Simulation summary

Crystal & Symmetry & Case & Method & Remark & Hole effective mass (harmonic mean over directions) [m0] \\
\hline
MgSbSe₃ & R3̄ & - & GLLB-SC & - & 1.011 \\
Sb₃AlN₂As₂ & P3m1 & - & r2SCAN & doubtful: the gap is so narrow that the bands may be inverted & 0.999 \\
PbBa₂Te₃ & P3̄m1 & +2% isotropic strain within the (0001) plane & HSE06 & doubtful: two programs disagree under PBEsol & 0.629 \\
cubic perovskite CdRbF₃ & - & - & MS-B86bl & doubtful & 1.106 \\